Relaxed structures from a DFT study of these cases:
- an N vacancy with added O near the interface of SiO2 on Si3N4 (model 2)
- an N vacancy near the interface of SiO2 on Si3N4 (model 2)

They can include metastable forms and reference structures, such as a clean host or a free molecule. Learned potentials proposed many of the starting structures, and made any amorphous part.

A periodic cell (H17N80O72Si94, charge +1), relaxed in r2SCAN:
263
Lattice="11.3 0 0 0 11.3 0 -0.2279 0.9257 25.4412" pbc="T T T"
Si 1.512 0.649 0.143
O 9.862 2.129 0.111
O 3.102 3.384 0.128
O 10.485 9.248 0.112
H 6.312 5.009 0.368
H 2.417 9.136 0.686
N 7.234 5.162 0.761
O 10.667 6.542 0.83
Si 8.706 1.275 0.898
N 2.085 5.822 0.876
H 7.616 8.993 0.932
O 2.902 0.926 0.982
N 0.325 0.139 1.247
H 2.597 6.646 1.178
N 6.968 8.28 1.226
Si 0.219 9.685 1.295
N 7.336 2.333 1.356
Si 3.084 2.469 1.472
N 1.818 9.073 1.502
N 9.585 4.219 1.571
Si 7.304 6.614 1.658
Si 7.88 3.938 1.797
H 5.648 0.424 1.91
N 1.562 2.999 2.222
Si 1.719 4.817 2.221
Si 10.18 5.74 2.178
Si 5.999 1.771 2.397
N 9.204 0.819 2.511
N 4.481 2.727 2.488
N 5.849 6.648 2.525
Si 5.858 8.335 2.54
Si 10.795 0.174 2.772
N 8.722 6.505 2.76
N 10.793 9.749 2.838
N 4.294 8.883 2.929
Si 2.658 9.297 3.009
N 0.355 5.552 3.056
H 5.331 5.996 3.079
H 2.728 0.362 3.238
H 10.092 9.122 3.202
N 7.483 4.245 3.499
N 2.749 4.884 3.596
N 2.804 10.846 3.82
Si 1.092 2.435 3.886
Si 3.783 3.516 3.934
Si 8.442 1.212 4.008
N 6.777 1.725 3.978
N 0.258 0.927 4.122
N 6.449 8.913 4.114
Si 8.155 5.664 4.175
N 1.936 8.288 4.209
H 0.968 8.578 4.337
Si 1.202 5.075 4.5
N 2.653 2.394 4.591
Si 4.786 8.783 4.603
Si 6.697 3.323 4.727
N 0.34 3.623 4.914
N 9.169 2.43 5.062
N 5.038 3.752 5.075
N 9.556 5.452 5.221
N 7.002 6.403 5.242
N 4.223 7.204 5.213
N 8.826 11.248 5.208
Si 7.295 8.114 5.347
Si 2.563 7.426 5.527
N 8.978 8.227 5.548
Si 3.328 11.13 5.451
Si 10.066 3.826 5.613
Si 0.406 0.257 5.787
N 1.718 5.923 5.828
N 4.234 9.773 5.861
Si 9.439 9.828 5.977
N 11.183 9.895 5.976
N 4.265 1.099 6.205
Si 2.827 2.019 6.235
Si 5.513 6.694 6.161
Si 9.188 1.257 6.3
N 7.332 3.78 6.286
N 1.959 0.494 6.353
Si 9.554 6.778 6.4
N 6.236 8.214 6.732
Si 4.846 3.851 6.829
N 10.745 1.139 6.938
N 2.045 8.031 7.104
N 3.168 3.464 7.162
N 10.983 7.231 7.216
Si 0.51 8.827 7.208
Si 5.302 9.563 7.226
N 5.439 5.45 7.322
Si 1.231 6.464 7.348
N 10.151 3.787 7.432
Si 7.188 5.167 7.362
N 6.113 11.042 7.527
N 8.782 10.01 7.561
Si 5.01 1.054 7.72
N 8.188 1.424 7.666
N 8.564 6.164 7.67
N 5.602 2.636 7.85
Si 7.274 2.835 7.755
Si 10.814 2.349 8.135
Si 7.678 11.148 8.146
H 8.96 9.245 8.201
N 1.101 2.642 8.642
Si 2.344 3.791 8.606
Si 9.251 4.813 8.569
H 10.997 10.473 8.6
N 1.789 5.466 8.685
N 4.571 9.341 8.725
N 0.164 9.579 8.698
N 7.687 4.128 8.768
H 4.079 8.459 8.909
N 4.224 0.778 9.284
H 7.683 10.988 9.572
N 10.361 1.856 9.88
Si 4.469 10.5 9.94
N 10.083 5.21 10.012
N 3.19 3.402 10.144
Si 2.183 6.386 10.074
N 3.672 7.251 10.062
Si 0.72 2.154 10.234
Si 0.006 8.827 10.214
H 4.562 6.816 10.264
N 1.339 7.818 10.444
Si 3.548 1.75 10.512
H 7.06 8.435 10.485
N 9.729 8.105 10.597
N 1.913 1.112 10.805
N 3.058 10.046 10.948
Si 9.618 6.486 11.04
Si 2.886 8.371 11.123
N 5.737 10.692 11.135
N 7.81 1.586 11.211
N 0.708 3.477 11.294
Si 8.23 8.679 11.323
Si 9.455 1.971 11.373
H 7.214 2.381 11.418
N 0.201 10.094 11.362
Si 2.291 3.958 11.535
Si 10.704 4.489 11.498
N 8.609 10.354 11.456
Si 1.7 10.923 11.541
N 2.253 5.601 11.608
O 8.05 6.269 11.601
Si 7.266 11.353 11.696
N 4.39 1.598 12.098
N 9.549 3.468 12.224
N 10.738 6.029 12.299
Si 10.101 10.482 12.272
O 4.661 5.329 12.411
N 10.292 0.903 12.588
Si 5.093 11.363 12.569
N 3.261 7.848 12.707
Si 3.289 6.163 12.843
O 2.661 3.353 12.987
O 7.088 3.927 13.007
N 8.058 8.261 13.043
Si 7.791 6.581 13.241
N 1.578 11.298 13.326
N 6.619 11.445 13.344
Si 5.755 4.741 13.447
H 3.639 8.482 13.393
Si 3.94 2.534 13.5
O 4.068 10.497 13.464
Si 8.629 3.937 13.585
Si 0.159 0.758 13.75
O 6.375 6.173 13.954
Si 10.461 6.352 13.992
Si 9.202 9.136 14.004
N 8.917 5.571 14.115
O 4.963 3.56 14.244
O 2.928 5.734 14.363
Si 2.962 11.271 14.354
O 10.226 7.927 14.47
O 3.489 1.477 14.636
O 8.867 2.869 14.791
O 0.352 5.798 14.929
O 8.36 10.125 15.034
Si 6.983 11.073 14.976
O 0.023 0.929 15.289
Si 1.84 5.595 15.554
O 5.72 10.309 15.689
O 7.171 1.156 15.831
O 2.955 10.511 15.757
Si 8.302 2.256 16.2
O 1.845 4.092 16.169
Si 4.358 10.148 16.561
O 2.236 6.697 16.666
Si 10.959 0.896 16.905
O 9.418 1.35 16.975
O 4.134 8.608 16.956
O 7.821 3.538 17.082
O 3.042 2.04 17.313
Si 1.806 3.064 17.42
O 9.034 5.973 17.397
O 0.482 2.135 17.486
O 10.707 8.09 17.503
O 0.074 10.725 17.46
Si 3.007 7.695 17.689
O 4.418 11.125 17.835
Si 7.911 4.913 17.97
O 6.423 5.588 18.081
Si 0.273 9.273 18.233
Si 10.137 6.775 18.296
O 1.836 8.715 18.291
Si 3.795 1.175 18.45
O 0.129 5.88 18.73
O 3.957 6.789 18.676
O 1.831 3.883 18.798
O 4.976 2.111 19.022
Si 5.277 5.967 19.201
O 8.502 4.587 19.434
O 2.749 0.824 19.654
Si 0.864 4.801 19.712
O 9.429 7.309 19.657
O 10.883 9.476 19.706
O 4.707 4.592 19.841
O 8.795 2.132 20.099
Si 4.97 3.085 20.32
O 10.948 3.885 20.319
Si 9.342 3.656 20.448
O 6.035 6.764 20.4
Si 9.901 8.52 20.623
O 1.905 5.469 20.756
O 6.449 11.774 20.754
Si 7.498 1.697 20.983
O 6.448 2.964 20.987
Si 2.958 1.145 21.241
O 8.558 9.18 21.247
O 3.753 2.587 21.302
O 10.816 7.949 21.83
O 3.992 11.336 21.837
O 1.54 1.103 22.033
O 8.923 4.011 21.958
Si 5.931 6.512 22.011
Si 2.68 6.044 22.085
Si 5.583 11.318 22.092
O 4.305 6.254 22.221
O 2.133 7.558 22.202
O 6.123 9.848 22.349
O 8.178 1.321 22.414
Si 7.542 9.106 22.534
O 6.647 5.196 22.583
O 1.121 9.928 22.555
O 6.906 7.62 22.739
Si 0.831 8.356 22.681
Si 0.803 11.404 23.11
Si 7.928 4.428 23.173
O 2.143 5.044 23.24
O 5.886 0.928 23.424
O 10.492 11.547 23.371
O 8.392 9.823 23.741
Si 7.345 1.567 23.788
O 7.25 3.163 23.939
O 8.887 5.186 24.23
O 0.574 7.994 24.221
Si 9.361 10.958 24.436
O 1.033 2.828 24.562
Si 1.557 4.376 24.583
O 1.515 11.615 24.563
N 0.15 5.263 25.075
N 8.249 12.196 25.113
Si 9.864 4.661 25.437
Si 0.422 6.946 25.413

A periodic cell (H17N80O72Si94, charge +2, net moment 1 μB), relaxed in r2SCAN:
263
Lattice="11.3 0 0 0 11.3 0 -0.2279 0.9257 25.4412" pbc="T T T"
Si 1.506 0.642 0.129
O 9.867 2.132 0.114
O 3.098 3.375 0.117
O 10.455 9.238 0.095
H 6.312 5.034 0.314
H 2.4 9.134 0.667
N 7.193 5.2 0.786
O 10.671 6.555 0.829
Si 8.703 1.278 0.88
N 2.078 5.803 0.865
H 7.626 9.047 0.897
O 2.891 0.912 0.993
H 2.675 6.583 1.108
N 0.32 0.121 1.233
N 6.986 8.351 1.242
N 7.335 2.347 1.349
Si 0.19 9.673 1.263
Si 3.077 2.466 1.457
N 1.796 9.046 1.479
N 9.566 4.233 1.56
Si 7.274 6.662 1.654
Si 7.866 3.957 1.787
H 5.659 0.428 1.901
N 1.559 2.99 2.216
Si 1.706 4.81 2.211
Si 10.165 5.749 2.163
Si 6.006 1.782 2.383
N 9.202 0.815 2.501
N 4.474 2.714 2.481
N 5.772 6.748 2.481
Si 5.884 8.433 2.547
Si 10.788 0.157 2.75
N 8.696 6.518 2.75
N 10.794 9.728 2.825
N 4.267 8.968 2.972
Si 2.588 9.239 2.986
H 3.116 0.297 3.128
N 0.342 5.546 3.05
H 5.293 6.112 3.091
H 10.078 9.111 3.177
N 7.466 4.253 3.492
N 2.739 4.875 3.589
N 2.901 10.848 3.78
Si 1.105 2.417 3.869
Si 3.782 3.513 3.925
Si 8.44 1.206 3.996
N 6.776 1.723 3.97
N 0.302 0.878 4.1
N 6.432 8.963 4.129
Si 8.154 5.662 4.166
N 1.904 8.309 4.232
H 0.914 8.529 4.328
Si 1.19 5.06 4.491
N 2.664 2.372 4.58
Si 6.694 3.322 4.722
Si 4.788 8.777 4.662
N 0.343 3.598 4.903
N 9.175 2.419 5.05
N 5.034 3.747 5.071
N 9.552 5.444 5.211
N 6.981 6.423 5.188
N 4.209 7.198 5.197
N 8.833 11.238 5.195
Si 7.295 8.118 5.337
Si 2.546 7.414 5.54
N 8.975 8.219 5.536
Si 3.359 11.13 5.518
Si 10.068 3.816 5.609
Si 0.393 0.234 5.787
N 1.701 5.916 5.818
N 4.22 9.76 5.906
Si 9.436 9.818 5.973
N 11.179 9.877 5.973
Si 5.515 6.676 6.139
N 4.265 1.103 6.228
Si 2.822 2.025 6.232
N 1.958 0.469 6.323
Si 9.189 1.246 6.292
N 7.332 3.774 6.282
Si 9.547 6.767 6.396
N 6.218 8.207 6.705
Si 4.844 3.84 6.825
N 10.749 1.133 6.925
N 2.037 8.016 7.106
N 3.164 3.462 7.156
N 10.975 7.218 7.213
Si 0.5 8.811 7.218
N 5.441 5.442 7.307
Si 5.316 9.551 7.267
N 10.151 3.779 7.424
Si 7.182 5.147 7.389
Si 1.221 6.445 7.353
N 6.118 11.039 7.525
N 8.776 9.998 7.551
N 8.192 1.415 7.656
N 8.552 6.154 7.659
Si 5.016 1.05 7.75
N 5.605 2.633 7.85
Si 7.279 2.823 7.753
Si 10.813 2.34 8.138
H 8.986 9.253 8.207
Si 7.685 11.141 8.152
N 1.108 2.618 8.627
Si 2.342 3.779 8.611
Si 9.256 4.809 8.57
H 11.002 10.471 8.607
N 1.786 5.453 8.682
N 0.152 9.568 8.699
N 7.691 4.114 8.769
N 4.609 9.318 8.763
H 4.135 8.423 8.964
N 4.229 0.763 9.294
H 7.698 10.982 9.576
N 10.361 1.849 9.869
N 10.082 5.209 10.006
Si 4.479 10.488 9.969
N 3.191 3.39 10.14
Si 2.179 6.376 10.077
N 3.673 7.237 10.062
Si 0.723 2.14 10.23
Si 0 8.818 10.223
H 4.549 6.79 10.301
N 1.337 7.81 10.433
Si 3.549 1.741 10.525
H 7.059 8.435 10.484
N 9.725 8.1 10.593
N 1.914 1.1 10.802
N 3.057 10.034 10.949
Si 9.614 6.483 11.042
Si 2.881 8.36 11.127
N 7.811 1.579 11.209
N 5.743 10.69 11.151
N 0.708 3.475 11.271
Si 8.226 8.675 11.329
Si 9.457 1.964 11.376
H 7.22 2.374 11.433
N 0.202 10.085 11.364
Si 2.289 3.95 11.535
Si 10.703 4.484 11.497
N 8.61 10.35 11.459
N 2.251 5.593 11.606
O 8.046 6.267 11.596
Si 1.701 10.914 11.552
Si 7.271 11.351 11.719
N 4.391 1.593 12.102
N 9.55 3.462 12.22
N 10.737 6.023 12.295
Si 10.102 10.475 12.28
O 4.656 5.319 12.406
N 10.3 0.899 12.581
Si 5.096 11.362 12.585
N 3.257 7.838 12.707
Si 3.286 6.153 12.848
O 2.652 3.339 12.982
O 7.086 3.921 13
N 8.057 8.255 13.044
Si 7.787 6.575 13.242
N 1.578 11.293 13.329
Si 5.753 4.734 13.444
H 3.629 8.473 13.395
N 6.622 11.446 13.358
Si 3.935 2.53 13.506
O 4.066 10.492 13.466
Si 8.626 3.929 13.585
Si 0.158 0.754 13.755
O 6.37 6.168 13.949
Si 10.46 6.345 13.993
Si 9.199 9.129 14.013
N 8.915 5.565 14.109
O 4.96 3.556 14.242
O 2.924 5.722 14.363
Si 2.961 11.264 14.363
O 10.225 7.92 14.469
O 3.487 1.471 14.637
O 8.86 2.859 14.787
O 0.351 5.788 14.923
O 8.359 10.118 15.04
Si 6.982 11.068 14.993
O 0.016 0.921 15.291
Si 1.836 5.587 15.557
O 5.716 10.303 15.694
O 7.169 1.151 15.843
O 2.953 10.504 15.763
Si 8.3 2.254 16.204
O 1.842 4.084 16.167
Si 4.356 10.14 16.57
O 2.231 6.693 16.664
Si 10.956 0.891 16.911
O 9.417 1.351 16.979
O 4.131 8.601 16.96
O 7.817 3.537 17.079
O 3.046 2.039 17.31
Si 1.806 3.057 17.42
O 9.026 5.97 17.395
O 0.484 2.126 17.487
O 10.699 8.087 17.504
O 0.068 10.72 17.464
Si 3 7.689 17.69
O 4.416 11.12 17.842
Si 7.903 4.912 17.968
O 6.415 5.586 18.078
Si 0.268 9.267 18.234
Si 10.13 6.771 18.293
O 1.829 8.709 18.293
Si 3.794 1.173 18.45
O 0.123 5.873 18.724
O 3.946 6.782 18.679
O 1.828 3.877 18.798
O 4.974 2.107 19.028
Si 5.27 5.965 19.198
O 8.49 4.583 19.434
O 2.741 0.828 19.652
Si 0.856 4.795 19.705
O 9.424 7.299 19.659
O 10.88 9.468 19.71
O 4.706 4.591 19.848
O 8.79 2.129 20.102
Si 4.965 3.084 20.323
O 10.94 3.884 20.32
Si 9.335 3.655 20.445
O 6.028 6.764 20.397
Si 9.89 8.515 20.619
O 1.895 5.464 20.752
O 6.444 11.766 20.754
Si 7.491 1.691 20.979
O 6.442 2.957 20.997
Si 2.951 1.15 21.236
O 8.543 9.178 21.238
O 3.747 2.589 21.307
O 10.793 7.952 21.842
O 3.978 11.337 21.836
O 1.534 1.112 22.035
O 8.917 4.013 21.96
Si 5.919 6.512 22.004
Si 2.671 6.046 22.071
Si 5.568 11.313 22.084
O 4.293 6.258 22.22
O 2.12 7.56 22.189
O 6.102 9.84 22.344
O 8.17 1.316 22.415
Si 7.524 9.102 22.517
O 1.111 9.929 22.546
O 6.627 5.193 22.586
O 6.896 7.615 22.74
Si 0.82 8.357 22.669
Si 0.797 11.404 23.095
Si 7.911 4.424 23.162
O 2.13 5.055 23.238
O 5.873 0.918 23.424
O 10.487 11.554 23.37
O 8.37 9.828 23.729
Si 7.327 1.565 23.778
O 7.24 3.16 23.943
O 8.853 5.187 24.239
O 0.584 8.003 24.22
Si 9.342 10.961 24.41
O 1.029 2.827 24.564
Si 1.548 4.379 24.571
O 1.508 11.604 24.56
N 0.137 5.264 25.074
N 8.236 12.198 25.109
Si 9.85 4.665 25.425
Si 0.418 6.948 25.399

A periodic cell (H17N80O72Si94, charge +3), relaxed in r2SCAN:
263
Lattice="11.3 0 0 0 11.3 0 -0.2279 0.9257 25.4412" pbc="T T T"
Si 0.709 6.01 0.031
Si 1.527 0.618 0.125
O 9.888 2.121 0.109
O 10.475 9.215 0.1
O 3.104 3.369 0.151
H 6.34 4.994 0.236
N 7.223 5.158 0.705
H 2.43 9.096 0.675
H 7.544 9.013 0.822
Si 8.712 1.263 0.854
O 10.754 6.538 0.927
O 2.909 0.892 0.989
N 2.111 5.789 0.983
N 0.332 0.102 1.211
N 6.947 8.289 1.19
N 7.34 2.321 1.329
H 2.64 6.598 1.294
Si 0.227 9.646 1.264
Si 3.1 2.431 1.469
N 1.83 9.041 1.492
N 9.574 4.206 1.562
Si 7.311 6.622 1.569
Si 7.865 3.932 1.743
H 5.654 0.402 1.878
Si 10.181 5.696 2.204
N 1.575 2.949 2.253
Si 1.717 4.748 2.275
Si 6.013 1.748 2.36
N 9.205 0.786 2.472
N 4.492 2.698 2.487
Si 5.878 8.322 2.53
N 5.94 6.636 2.571
Si 10.795 0.138 2.711
N 8.712 6.515 2.686
N 10.8 9.714 2.817
H 5.296 5.951 2.913
N 4.306 8.835 2.926
Si 2.668 9.248 2.993
H 10.044 9.115 3.114
H 2.84 0.293 3.219
N 0.32 5.361 3.159
N 7.451 4.245 3.446
N 2.756 4.822 3.649
N 2.838 10.791 3.83
N 6.785 1.699 3.947
Si 1.152 2.354 3.881
Si 3.82 3.472 3.938
Si 8.442 1.179 3.956
N 0.303 0.877 4.053
Si 8.064 5.711 4.068
N 6.464 8.906 4.113
N 1.941 8.231 4.191
H 0.96 8.492 4.282
N 2.694 2.347 4.608
Si 1.25 4.993 4.581
Si 4.806 8.762 4.596
Si 6.717 3.299 4.68
N 9.184 2.426 4.967
N 5.067 3.71 5.083
N 9.513 5.516 5.076
N 0.39 3.508 5.184
N 4.239 7.189 5.212
N 8.863 11.255 5.181
N 7.002 6.391 5.256
Si 7.302 8.111 5.346
Si 3.392 11.078 5.449
Si 9.892 3.913 5.483
Si 2.583 7.396 5.517
N 8.986 8.241 5.508
Si 0.477 11.487 5.681
N 1.771 5.882 5.866
N 4.3 9.743 5.887
Si 9.462 9.831 5.933
N 11.208 9.871 5.927
N 4.342 1.045 6.21
Si 9.258 1.275 6.246
Si 2.916 1.954 6.235
N 7.423 3.771 6.218
Si 5.516 6.691 6.167
N 2.011 0.441 6.328
Si 9.573 6.792 6.317
N 10.862 1.19 6.767
Si 4.872 3.83 6.827
N 6.275 8.189 6.754
N 2.071 8.022 7.09
Si 0.094 2.741 7.152
N 3.198 3.414 7.178
N 11.003 7.22 7.155
Si 0.535 8.809 7.151
N 10.216 3.942 7.25
Si 7.223 5.175 7.268
N 5.47 5.42 7.303
Si 5.368 9.544 7.257
Si 1.253 6.467 7.352
N 8.854 10.011 7.541
N 8.269 1.423 7.622
N 8.593 6.175 7.594
N 6.196 11.019 7.613
Si 5.088 1.036 7.728
Si 7.346 2.827 7.697
N 5.675 2.624 7.815
H 9.023 9.221 8.152
Si 7.789 11.162 8.162
N 1.05 2.676 8.529
Si 9.28 4.829 8.469
H 11.07 10.473 8.527
Si 2.376 3.801 8.616
N 0.191 9.559 8.639
N 7.749 4.126 8.693
N 1.813 5.475 8.694
N 4.645 9.322 8.761
H 4.131 8.455 8.941
N 4.271 0.778 9.27
H 7.902 11.028 9.627
Si 4.537 10.51 9.946
N 10.028 5.244 9.961
Si 0.589 2.01 10.084
N 3.191 3.401 10.114
Si 2.221 6.393 10.086
N 3.709 7.247 10.116
Si 0.077 8.852 10.171
H 4.599 6.812 10.316
N 10.333 1.321 10.408
N 1.377 7.834 10.445
Si 3.525 1.744 10.458
N 9.775 8.167 10.595
N 1.895 1.104 10.695
H 7.123 8.601 10.74
N 0.64 3.448 11.046
Si 9.632 6.538 10.984
N 3.131 10.066 10.96
Si 2.921 8.395 11.145
N 5.794 10.746 11.171
N 0.254 10.165 11.252
Si 10.701 4.484 11.366
Si 10.275 11.198 11.44
N 7.877 1.661 11.463
H 7.227 2.438 11.474
Si 2.211 3.909 11.466
Si 8.372 8.693 11.483
N 2.238 5.559 11.597
Si 1.777 10.96 11.576
O 8.125 6.443 11.712
Si 9.502 2.027 11.832
N 8.703 10.393 11.941
Si 7.238 11.448 11.861
N 4.305 1.603 12.05
N 10.822 6.023 12.19
N 9.629 3.609 12.365
O 4.708 5.472 12.414
Si 5.004 11.393 12.563
N 3.181 7.852 12.737
Si 3.263 6.167 12.835
N 10.284 0.886 12.868
O 2.569 3.346 12.932
O 7.122 4.051 13.024
N 8.342 8.312 13.242
N 1.57 11.163 13.314
Si 7.891 6.681 13.387
N 6.467 11.613 13.41
Si 3.872 2.554 13.452
Si 5.757 4.83 13.451
H 3.495 8.474 13.466
O 4.052 10.494 13.489
Si 8.607 3.989 13.681
Si 10.614 5.966 13.831
Si 8.944 9.793 13.8
O 6.459 6.238 14.012
Si -0.009 11.371 13.966
O 4.933 3.6 14.133
O 10.526 9.886 14.075
N 9.019 5.624 14.196
O 2.951 5.715 14.364
Si 2.91 11.277 14.354
O 3.474 1.49 14.591
O 8.82 2.916 14.842
O 0.427 6.022 14.914
O 8.166 10.502 14.994
Si 6.757 11.356 15.067
O 0.158 0.746 15.391
Si 1.921 5.649 15.605
O 5.599 10.48 15.761
O 2.879 10.562 15.782
O 6.994 1.404 15.932
O 1.752 4.151 16.157
Si 8.28 2.325 16.291
Si 4.25 10.231 16.633
O 2.29 6.749 16.693
Si 10.954 0.885 16.935
O 9.381 1.312 16.917
O 4.115 8.675 16.99
O 7.884 3.629 17.152
O 2.963 2.073 17.283
Si 1.729 3.095 17.413
O 9.045 6.046 17.441
O 0.378 2.215 17.475
O 10.708 8.15 17.569
O 0.055 10.782 17.652
Si 3.022 7.755 17.76
O 4.299 11.174 17.92
Si 7.929 5 18.047
O 6.434 5.656 18.129
Si 0.275 9.312 18.348
Si 10.155 6.823 18.357
O 1.838 8.742 18.36
Si 3.706 1.261 18.474
O 0.155 5.921 18.745
O 3.974 6.849 18.725
O 1.828 3.924 18.777
O 4.903 2.189 19.02
Si 5.289 6.022 19.258
O 8.514 4.662 19.502
O 2.653 0.948 19.674
Si 0.874 4.825 19.724
O 9.455 7.303 19.735
O 10.917 9.447 19.837
O 4.709 4.648 19.882
O 8.787 2.173 20.07
Si 4.951 3.131 20.342
O 10.961 3.904 20.319
Si 9.358 3.678 20.464
O 6.041 6.815 20.457
Si 9.906 8.5 20.725
O 6.446 11.798 20.713
O 1.926 5.463 20.771
Si 7.494 1.719 20.955
O 6.442 2.985 20.976
Si 2.935 1.201 21.26
O 3.745 2.636 21.341
O 8.543 9.157 21.296
O 3.984 11.371 21.785
O 8.955 3.996 21.984
O 10.785 7.928 21.961
Si 5.574 11.337 22.045
O 1.528 1.121 22.066
Si 2.689 6.04 22.103
Si 5.929 6.528 22.061
O 2.127 7.547 22.217
O 4.309 6.246 22.267
O 6.104 9.863 22.309
O 8.18 1.329 22.382
O 6.677 5.21 22.594
Si 7.506 9.112 22.559
O 1.123 9.913 22.568
Si 0.843 8.344 22.738
O 6.861 7.641 22.829
Si 0.801 11.39 23.108
Si 7.949 4.428 23.176
O 2.147 5.038 23.258
O 5.885 0.938 23.387
O 10.491 11.534 23.377
Si 7.344 1.567 23.754
O 8.35 9.831 23.768
O 7.268 3.162 23.943
O 8.912 5.186 24.236
O 0.667 7.996 24.3
Si 9.354 10.948 24.429
O 1.047 2.814 24.57
Si 1.569 4.36 24.589
O 1.529 11.584 24.56
N 0.181 5.259 25.123
N 8.245 12.195 25.09
Si 9.886 4.653 25.433
